Relaxed structures from a DFT study of these cases:
- bulk polar (Pca21) Hf0.5Zr0.5O2; ordered alloy, stress-free
- bulk fcc Rh; stress-free
- a shorted capacitor of polar (Pca21) Hf0.5Zr0.5O2 (111) between Rh(111) electrodes; 6 cation planes thick, ordered alloy, fcc Rh strained to fit the film, abrupt single-domain model

They can include metastable forms, forms that only their symmetry keeps from distorting, and reference structures, such as a clean host or a free molecule. Many lattices were held, and may come from another functional. Learned potentials proposed many of the starting structures, and made any amorphous part.

A periodic stack of film and electrode (2 F, 12 Hf, 46 O, 35 Rh and 12 Zr atoms), relaxed in r2SCAN+rVV10 with its third lattice vector free:
107
Lattice="-3.4862 6.227 0 -7.2698 0 0 -2.8894 -1.3865 28.9262" pbc="T T T"
Hf -8.927 3.246 0.16
O -3.486 2.017 0.498
O -9.008 5.389 0.935
O -6.92 2.97 0.974
O -0.612 0.408 1.715
O -4.576 3.766 1.936
O -3.306 0.013 2.078
O -9.111 3.218 2.269
Hf -3.534 2.058 2.747
O -5.452 1.181 2.787
Zr -7.26 2.11 2.883
Zr -8.651 5.288 2.994
Hf -5.143 5.359 3.077
O -6.917 4.127 3.513
O -1.735 1.224 3.813
O -10.471 5.119 3.887
O -4.078 2.544 4.641
O -8.057 5.854 4.972
O -6.81 2.131 5.073
O -5.33 5.341 5.215
O -8.941 3.31 5.688
Hf -6.993 4.154 5.727
Zr -3.48 4.229 5.834
Zr -8.657 1.178 5.917
Hf -5.143 1.264 6.021
O -6.925 0.017 6.457
O -3.198 1.031 6.839
O -5.206 3.347 6.759
O -7.557 4.642 7.62
O -8.055 1.758 7.905
O -10.285 4.248 8.014
O -5.333 1.229 8.157
O -5.158 5.437 8.602
Hf -7.003 0.05 8.677
Zr -3.485 0.116 8.774
Zr -4.879 3.307 8.862
Hf -8.621 3.381 8.978
O -3.142 2.131 9.403
O -8.702 5.469 9.732
O -6.675 3.146 9.814
O -7.596 0.574 10.561
O -4.245 3.916 10.779
O -3.012 0.113 10.944
O -8.797 3.35 11.119
O -5.168 1.308 11.59
Hf -3.206 2.16 11.569
Zr -6.984 2.232 11.756
Zr -8.322 5.415 11.825
Hf -4.815 5.486 11.93
O -6.565 4.248 12.413
O -8.747 1.37 12.711
O -10.148 5.283 12.702
O -3.953 2.858 13.304
O -4.081 -0.11 13.762
O -6.609 2.247 13.986
F -8.576 3.693 14.106
O -4.96 5.524 14.135
Zr -10.54 4.258 14.672
Hf -6.652 4.397 14.652
Hf -4.801 1.455 14.791
F -6.404 0.046 14.938
Zr -8.305 1.294 14.854
O -10.127 2.052 15.298
O -4.997 3.465 15.457
Rh -7.021 5.362 17.241
Rh -7.545 2.71 17.302
Rh -8.125 0.037 17.386
Rh -5.505 0.915 17.415
Rh -10.137 1.811 17.362
Rh -9.575 4.506 17.372
Rh -4.958 3.616 17.45
Rh -3.943 0.672 19.515
Rh -8.617 1.538 19.517
Rh -6.008 2.419 19.544
Rh -10.651 3.333 19.519
Rh -8.024 4.218 19.529
Rh -5.446 5.094 19.526
Rh -6.594 -0.246 19.565
Rh -5.023 -0.512 21.705
Rh -9.694 0.365 21.703
Rh -7.068 1.266 21.711
Rh -4.45 2.156 21.703
Rh -9.095 3.047 21.699
Rh -6.497 3.928 21.717
Rh -11.137 4.817 21.704
Rh -8.133 0.093 23.815
Rh -3.479 -0.818 23.918
Rh -5.494 0.995 23.896
Rh -10.191 1.857 23.858
Rh -7.542 2.764 23.882
Rh -12.213 3.656 23.894
Rh -9.588 4.535 23.877
Rh -10.653 3.34 25.947
Rh -6.585 -0.184 25.973
Rh -3.979 0.645 26.037
Rh -8.583 1.593 25.961
Rh -9.134 -1.013 26.059
Rh -6.037 2.489 26.071
Rh -8.087 4.222 26.1
O -10.689 3.088 27.906
O -3.956 0.241 28.068
O -8.507 -0.295 28.171
O -6.165 2.813 28.17
O -8.342 3.954 28.505
Zr -8.069 1.8 28.822
Hf -6.409 4.813 28.776
Zr -10.219 4.834 28.874

A periodic stack of film and electrode (2 F, 12 Hf, 46 O, 35 Rh and 12 Zr atoms), relaxed in r2SCAN+rVV10 with its third lattice vector free:
107
Lattice="-3.4862 6.227 0 -7.2698 0 0 1.645 -2.2934 29.0321" pbc="T T T"
Zr -5.208 3.293 0.086
Hf -9.005 3.211 0.237
O -3.519 2.001 0.562
O -8.929 5.384 0.755
O -7.02 3.05 1.05
O -0.582 0.388 1.709
O -4.609 3.76 1.999
O -3.325 0.04 2.145
O -1.92 3.25 2.294
O -5.485 1.198 2.767
Hf -3.552 2.026 2.818
Zr -7.284 2.121 2.916
Zr -8.665 5.324 2.952
Hf -5.169 5.399 3.113
O -6.955 4.14 3.527
O -1.744 1.246 3.827
O -3.212 5.144 3.892
O -4.108 2.55 4.672
O -4.602 -0.346 4.944
O -6.831 2.149 5.086
O -5.354 5.364 5.227
O -8.97 3.322 5.702
Hf -7.028 4.179 5.74
Zr -3.506 4.251 5.851
Zr -1.41 1.202 5.959
Hf -5.171 1.274 6.052
O -6.946 0.033 6.468
O -3.227 1.039 6.849
O -5.238 3.365 6.772
O -7.6 4.677 7.619
O -8.076 1.779 7.913
O -3.046 4.264 8.018
O -5.359 1.25 8.178
O -5.187 5.457 8.605
Hf -7.028 0.062 8.697
Zr -3.515 0.132 8.81
Zr -4.9 3.327 8.885
Hf -8.656 3.404 8.994
O -3.162 2.15 9.41
O -5.251 -0.747 9.736
O -6.708 3.177 9.806
O -0.349 0.579 10.567
O -4.263 3.944 10.803
O -3.041 0.124 10.964
O -8.831 3.376 11.13
O -5.187 1.334 11.558
Hf -3.244 2.186 11.607
Zr -7.014 2.238 11.74
Zr -4.883 -0.797 11.848
Hf -1.364 -0.722 11.976
O -6.602 4.256 12.401
O -1.508 1.378 12.69
O 0.584 -0.857 12.775
O -3.931 2.852 13.361
O -4.169 -0.153 13.763
O -6.596 2.223 13.88
O -1.539 -0.691 14.146
O -8.62 3.57 14.442
Hf -6.73 4.311 14.577
Zr -3.232 4.303 14.74
Zr -1.065 1.326 14.79
Hf -4.89 1.412 14.785
O -6.525 0.154 15.337
O -2.964 1.748 15.434
O -5.056 3.426 15.492
Rh -5.872 0.532 17.35
Rh -3.812 -1.213 17.391
Rh -3.178 1.468 17.444
Rh -7.867 2.385 17.446
Rh -1.181 -0.306 17.504
Rh -5.259 3.282 17.488
Rh -2.614 4.156 17.516
Rh -4.303 0.309 19.549
Rh -2.269 -1.484 19.61
Rh -1.663 1.193 19.621
Rh -6.321 2.058 19.577
Rh -3.711 2.956 19.596
Rh -8.335 3.87 19.641
Rh 0.37 -0.591 19.652
Rh -5.369 -0.881 21.784
Rh -2.733 0.03 21.788
Rh -7.386 0.904 21.801
Rh -4.766 1.793 21.751
Rh -2.154 2.674 21.777
Rh -6.792 3.581 21.777
Rh -4.195 4.468 21.784
Rh -3.783 -1.153 23.906
Rh -5.829 0.601 23.946
Rh -7.866 2.399 23.944
Rh -5.251 3.296 23.923
Rh -1.168 -0.249 24.016
Rh -3.205 1.52 23.958
Rh -2.647 4.184 23.959
Rh -6.331 2.127 25.982
Rh 0.386 -0.571 26.148
Rh -4.244 0.337 26.055
Rh -3.707 3.008 26.096
Rh -8.317 3.922 26.068
Rh -2.265 -1.451 26.194
Rh -1.684 1.261 26.186
F -5.986 1.944 28.059
O 0.466 -0.712 28.235
O -1.695 1.853 28.317
F -4.125 -0.983 28.73
Zr -2.15 -2.194 28.82
O -3.872 3.026 28.799
Hf -1.95 3.865 28.819
